Q: What does HSEsol give for TaCoGe2 (P4/nmm) (on the lattice of HfCoGe2)?
A: The density of states within about 0.2 eV of the Fermi level is 0.338 states/eV per atom.

Q: What does HSE06 hybrid DFT give for Ag9Au (Pmmm) (remark: doubtful: the k-mesh, or the interpolation on it, may be too coarse)?
A: The density of states within about 0.2 eV of the Fermi level is 0.231 states/eV per atom.

Q: What does PBEsol+SOC give for TiTaMo4 (Cmmm)?
A: The density of states within about 0.2 eV of the Fermi level is 0.586 states/eV per atom.

Task: estimate the rMS-RPBEl result for ScMnNi4 (F-43m).
Answer: density of states within about 0.2 eV of the Fermi level 0.763 states/eV per atom, spin polarisation near the Fermi level -53.37 % and largest spin moment on one atom 3.984 μB